crystal & space group & theory & remark & mixing enthalpy (reference states: Pb and Al, both in space group Fm-3m) [meV per atom] \\
\hline
AlPb & P4/mmm, No. 123 & PET-OMAD-S (machine-learned potential) & doubtful: the cell and its end members may not have kept one structure & 261.8 \\